Calculated properties

We ran DFT-r2SCAN on cubic Ni3Si (Fm-3m, No. 225) (remark: doubtful: the cell is unstable against strain in DFT) and found that its elastic stiffness coefficient c11 is 220.5 GPa, its elastic stiffness coefficient c12 is 240.8 GPa and its elastic stiffness coefficient c44 is 129.5 GPa.